DFT results

Ca2Cu3 in P-3m1
functional: r2SCAN
volume: 23.7 Å^3/atom

CaAuCuGe2 in I-4m2, (100) surface, 4.2 Å film
functional: HSE03
electron work function: 3.68 eV